DFT results

When an ordered alloy with B substituting for 1 of 4 Al atoms in aluminium nitride in P6₃mc, no. 186 (wurtzite structure, neutral Al3BN4 cell of symmetry Cm, B fills whole (0001) planes, in shear on (10-10) along [-12-10], other stresses relaxed) is calculated with r2SCAN meta-GGA (remark: the cell distorts with no load, and only one orientation of that was followed; B has broken a bond, so the cell is no longer wurtzite), the true shear stress (at 1.4% shear strain) is 1.34 GPa, the true shear stress (at 3.5% shear strain) is 3.30 GPa, the true shear stress (at 7% shear strain) is 6.34 GPa, the true shear stress (at 10.5% shear strain) is 8.92 GPa, the true shear stress (at 14% shear strain) is 10.9 GPa and the true shear stress (at 17.5% shear strain) is 12.1 GPa.
We ran r2SCAN meta-GGA on Ni in Fm-3m (in shear on (111) along [-1-12], other stresses relaxed) and found that its true shear stress (at 1.4% shear strain) is 1.27 GPa, its true shear stress (at 3.5% shear strain) is 3.24 GPa, its true shear stress (at 7% shear strain) is 6.82 GPa, its true shear stress (at 10.5% shear strain) is 10.3 GPa and its true shear stress (at 14% shear strain) is 13.5 GPa.